1. ordered Ge2.5Si0.5N4 (F-43m, No. 216): PET-MAD-S 1.6 (machine-learned potential) lowest ω_opt(Γ) (< 0 if imaginary) 153.0 cm⁻¹
2. Zn3O2Te (Imm2): MACE-MPA-0 (machine-learned potential) lowest ω_opt(Γ) (< 0 if imaginary) 74.49 cm⁻¹
3. Ba2RuTaO6 (Fm-3m): CHGNet 0.3.0 (machine-learned potential) lowest ω_opt(Γ) (< 0 if imaginary) -35.04 cm⁻¹
4. SnSe2, ultrathin sheet, both in-plane lattice constants changed by -1.2%: revPBE lowest ω_opt(Γ) (< 0 if imaginary) 104.7 cm⁻¹
5. LiPbI3 (Pm-3m): PET-OMAD-S (machine-learned potential) lowest ω_opt(Γ) (< 0 if imaginary) -148.7 cm⁻¹
6. NiSi (Pmmn, No. 59), +3.6% equibiaxial strain in (010): DFT-PBEsol lowest ω_opt(Γ) (< 0 if imaginary) 180.4 cm⁻¹
7. ordered Sn0.25Si0.75 (Fmm2, No. 42), +2% uniaxial deformation along [001]: PET-MAD-S 1.6 (machine-learned potential) lowest ω_opt(Γ) (< 0 if imaginary) 113.3 cm⁻¹
8. ordered AlAs0.25P0.75 (P-43m, No. 215): DFT-PBE lowest ω_opt(Γ) (< 0 if imaginary) 120.8 cm⁻¹
9. InLiO (P4/mmm, No. 123): SevenNet-0 (machine-learned potential) lowest ω_opt(Γ) (< 0 if imaginary) 80.32 cm⁻¹
10. Zr2CN (P4/mmm, No. 123), ε = +2.25% along [100], all other strain components zero: PET-MAD-S 1.6 (machine-learned potential) lowest ω_opt(Γ) (< 0 if imaginary) 184.4 cm⁻¹
11. B3P2As (I-4m2, No. 119), -1% uniaxial deformation along [100]: GFN1-xTB (tight binding) lowest ω_opt(Γ) (< 0 if imaginary) 190.4 cm⁻¹
12. Y2Sc5InN8 (P4/mmm, No. 123): PET-MAD-S 1.6 (machine-learned potential) lowest ω_opt(Γ) (< 0 if imaginary) 121.4 cm⁻¹
13. ordered Cd0.5Zn0.5S (R3m, No. 160), using the CdZnSe2 cell parameters: PET-MAD-S 1.6 (machine-learned potential) lowest ω_opt(Γ) (< 0 if imaginary) 61.16 cm⁻¹
14. WMoS4 (P-6m2), +2% uniaxial strain along [1-100]: PBE+D3(BJ) lowest ω_opt(Γ) (< 0 if imaginary) 33.01 cm⁻¹, average ε_∞ 12.29, zero-frequency electronic refractive index (directional average) 3.506
15. Hf4C3Si (P63/mmc): DFT-PBEsol lowest ω_opt(Γ) (< 0 if imaginary) 43.19 cm⁻¹
16. ordered Nb0.75Ta0.25Co3 (R-3m, No. 166): SevenNet-0 (machine-learned potential) lowest ω_opt(Γ) (< 0 if imaginary) 65.53 cm⁻¹